Relaxed structures from a DFT study of SiHMe3 adsorbed on bare GaAs(110)

They can include metastable forms and reference structures, such as a clean host or a free molecule. Learned potentials proposed many of the starting structures, and made any amorphous part.

A slab (As30C3Ga30H10Si), relaxed in r2SCAN+rVV10 with the first 24 atoms held:
74
Lattice="11.9803 0 0 0 11.2952 0 0 0 29" pbc="T T F"
As 1.997 1.584 5
As 5.99 1.583 5.001
As 9.984 1.584 5
As 1.997 7.231 5
As 5.99 7.231 5
As 9.984 7.231 5
Ga 0 0.397 5.671
Ga 3.993 0.396 5.671
Ga 7.987 0.396 5.671
Ga 0 6.044 5.671
Ga 3.993 6.044 5.671
Ga 7.987 6.044 5.671
Ga 1.996 2.787 7.159
Ga 5.99 2.787 7.159
Ga 9.984 2.787 7.159
As 0 4.211 7.239
As 3.993 4.21 7.239
As 7.987 4.21 7.239
Ga 1.997 8.434 7.158
Ga 5.99 8.434 7.159
Ga 9.984 8.434 7.158
As 0 9.858 7.238
As 3.994 9.858 7.238
As 7.987 9.858 7.238
Ga 0.004 0.003 9.228
As 1.999 1.436 9.233
As 5.99 1.434 9.231
As 9.983 1.431 9.231
Ga 3.993 5.643 9.235
Ga 7.985 5.643 9.238
Ga 11.978 5.643 9.236
As 1.996 7.076 9.232
As 5.989 7.076 9.231
As 9.982 7.076 9.225
Ga 3.994 11.292 9.233
Ga 7.984 11.293 9.23
As 3.996 4.212 11.234
As 7.988 4.228 11.232
As 11.975 4.213 11.238
As 7.979 9.846 11.216
As 3.998 9.851 11.223
As 11.979 9.857 11.213
Ga 1.995 2.794 11.303
Ga 6.001 2.796 11.297
Ga 9.97 2.793 11.296
Ga 1.996 8.438 11.298
Ga 5.989 8.412 11.312
Ga 9.982 8.435 11.287
Ga 0.001 0.39 12.78
Ga 3.983 0.393 12.781
Ga 7.972 0.382 12.777
Ga 4.002 6.049 12.802
Ga 0.003 6.06 12.795
Ga 8.005 5.943 12.953
As 5.982 1.578 13.45
As 9.974 1.562 13.445
As 9.996 7.266 13.436
As 1.99 1.582 13.461
As 2.003 7.238 13.461
As 5.995 7.23 13.47
H 8.105 4.725 14.436
H 10.732 3.843 15.412
Si 8.461 4.673 15.941
H 10.777 5.563 15.864
H 8.065 2.238 16.101
C 10.315 4.599 16.082
H 8.18 7.113 16.261
H 6.573 3.131 16.402
C 7.649 3.127 16.578
H 6.671 6.26 16.6
C 7.756 6.212 16.709
H 10.585 4.32 17.105
H 7.82 3.047 17.656
H 7.989 6.226 17.777

A slab (As30C3Ga30H10Si), relaxed in r2SCAN+rVV10 with the first 24 atoms held:
74
Lattice="11.9803 0 0 0 11.2952 0 0 0 29" pbc="T T F"
As 1.997 1.584 5
As 5.99 1.583 5.001
As 9.984 1.584 5
As 1.997 7.231 5
As 5.99 7.231 5
As 9.984 7.231 5
Ga 0 0.397 5.671
Ga 3.993 0.396 5.671
Ga 7.987 0.396 5.671
Ga 0 6.044 5.671
Ga 3.993 6.044 5.671
Ga 7.987 6.044 5.671
Ga 1.996 2.787 7.159
Ga 5.99 2.787 7.159
Ga 9.984 2.787 7.159
As 0 4.211 7.239
As 3.993 4.21 7.239
As 7.987 4.21 7.239
Ga 1.997 8.434 7.158
Ga 5.99 8.434 7.159
Ga 9.984 8.434 7.158
As 0 9.858 7.238
As 3.994 9.858 7.238
As 7.987 9.858 7.238
Ga 3.989 0.003 9.227
As 1.993 1.436 9.233
As 5.99 1.43 9.231
As 9.984 1.434 9.231
Ga 0 5.643 9.235
Ga 3.995 5.643 9.235
Ga 7.988 5.643 9.238
As 1.997 7.076 9.231
As 5.991 7.076 9.225
As 9.985 7.076 9.231
Ga 7.99 11.293 9.23
Ga 11.979 11.292 9.233
As 3.998 4.213 11.238
As 7.984 4.227 11.231
As 11.977 4.212 11.234
As 7.994 9.846 11.216
As 3.994 9.857 11.212
As 11.975 9.85 11.223
Ga 1.998 2.794 11.303
Ga 6.003 2.793 11.295
Ga 9.973 2.796 11.296
Ga 1.996 8.437 11.298
Ga 5.991 8.435 11.287
Ga 9.983 8.412 11.313
Ga 0.009 0.393 12.781
Ga 3.991 0.389 12.779
Ga 8.001 0.382 12.777
Ga 11.97 6.048 12.802
Ga 3.99 6.06 12.795
Ga 7.967 5.941 12.953
As 5.999 1.561 13.444
As 9.991 1.577 13.45
As 5.977 7.267 13.435
As 2.002 1.582 13.461
As 1.99 7.238 13.461
As 9.977 7.229 13.471
H 7.856 4.721 14.434
H 5.214 3.855 15.406
Si 7.494 4.663 15.938
H 5.187 5.574 15.86
H 7.873 2.225 16.085
C 5.639 4.606 16.076
H 7.791 7.099 16.274
H 9.37 3.107 16.399
C 8.292 3.108 16.57
H 9.295 6.234 16.605
C 8.21 6.193 16.715
H 5.366 4.329 17.099
H 8.115 3.022 17.646
H 7.979 6.201 17.784

A slab (As30C3Ga30H10Si), relaxed in r2SCAN+rVV10 with the first 24 atoms held:
74
Lattice="11.9803 0 0 0 11.2952 0 0 0 29" pbc="T T F"
As 1.997 1.584 5
As 5.99 1.583 5.001
As 9.984 1.584 5
As 1.997 7.231 5
As 5.99 7.231 5
As 9.984 7.231 5
Ga 0 0.397 5.671
Ga 3.993 0.396 5.671
Ga 7.987 0.396 5.671
Ga 0 6.044 5.671
Ga 3.993 6.044 5.671
Ga 7.987 6.044 5.671
Ga 1.996 2.787 7.159
Ga 5.99 2.787 7.159
Ga 9.984 2.787 7.159
As 0 4.211 7.239
As 3.993 4.21 7.239
As 7.987 4.21 7.239
Ga 1.997 8.434 7.158
Ga 5.99 8.434 7.159
Ga 9.984 8.434 7.158
As 0 9.858 7.238
As 3.994 9.858 7.238
As 7.987 9.858 7.238
As 1.996 1.428 9.231
As 5.989 1.428 9.225
As 9.983 1.428 9.232
Ga 0.002 5.645 9.234
Ga 3.99 5.645 9.231
Ga 7.992 5.651 9.228
As 1.997 7.081 9.23
As 5.99 7.078 9.23
As 9.987 7.084 9.232
Ga 0.001 11.29 9.234
Ga 3.992 11.29 9.237
Ga 7.985 11.29 9.235
As 0.006 4.202 11.223
As 3.986 4.198 11.216
As 7.987 4.209 11.212
As 0.004 9.86 11.234
As 3.996 9.874 11.23
As 7.982 9.86 11.237
Ga 1.997 2.763 11.314
Ga 5.99 2.787 11.287
Ga 9.985 2.789 11.298
Ga 2.008 8.444 11.296
Ga 5.978 8.44 11.295
Ga 9.983 8.442 11.303
Ga 0.011 0.4 12.803
Ga 7.991 0.412 12.794
Ga 3.98 6.029 12.776
Ga 7.99 6.036 12.778
Ga 11.971 6.04 12.781
Ga 4.014 0.293 12.953
As 6.004 1.619 13.435
As 1.99 7.225 13.449
As 5.982 7.207 13.442
As 2.005 1.58 13.472
As 9.992 1.59 13.462
As 9.978 7.229 13.461
H 4.126 10.364 14.429
H 6.772 9.496 15.386
H 6.803 11.214 15.846
Si 4.495 10.304 15.931
H 4.117 7.866 16.079
C 6.351 10.245 16.061
H 4.201 1.445 16.271
H 2.621 8.748 16.398
H 2.697 0.58 16.605
C 3.699 8.749 16.565
C 3.782 0.538 16.712
H 6.628 9.964 17.081
H 3.88 8.663 17.641
H 4.017 0.545 17.78
